Simulation summary

## intermetallic PdAuZn (Cm), -2.25% equibiaxial strain in (001)
DFT-r2SCAN results
min. optical phonon freq. at Γ (imag. as negative): 76.54 cm-1